- thermal ALD of Cu on Cu(111) from Cu(acac)2, then O2, then NH3, doses: 10 Pa for 2 s then 100 Pa for 10 s then 100 Pa for 10 s, with 5 s purges, acac: acetylacetonate: a mean-field microkinetic model on optB88-vdW//rev-vdW-DF2 (worse than guessing on published processes) (remark: this model missed its lab check; the precursor already loosens a ligand as it lands; the model has no sink for the precursor's carbon, so any that stays limits growth; saturation is unsure, as dense layers rebuild the surface; no growth of Cu, with solid C favoured; that may be false, as this functional puts deposition too far uphill; not yet steady; a gap in growth may be false, as a full layer can jam in the model) net Cu growth per cycle at 300 °C 0.022 atoms/nm²